{"formula": "MoO2Cl2 adsorbed on Mo(110) precovered with 3.6 CH3 per nm²", "case": "1.12 nm² cell", "xc": "rev-vdW-DF2", "shortest bond from adsorbate Mo to surface Mo [Å]": 2.34, "shortest bond from adsorbate Cl to surface Mo [Å]": 2.57, "shortest bond from adsorbate O to surface Mo [Å]": 2.08, "longest Mo-Cl bond length within the adsorbate [Å]": 2.62, "longest Mo-O bond length within the adsorbate [Å]": 2.08}